compound	space group	method	remark	enthalpy of mixing ΔH_mix from the I41/a end members SrAu2O4 and CaAu2O4 [meV atom⁻¹]
SrCaAu4O8	I-4	LDA (VWN)	doubtful: it includes the strain energy of another functional's geometry	3.271